According to GFN1-xTB (tight binding), SnSi5Ge6 (Pmm2) has a transverse speed of sound in a polycrystal of 2.987 km/s and an elastic Debye temperature of 345.1 K. According to PBE+U, Cr2K3RbF12 (P-4m2) has a formation energy of -3.0 eV per atom.